Calculated properties

beryllium mercury zinc sulfide BeHgZn2S4 (R3m, no. 160) by r2SCAN -> volume 20 Å³/atom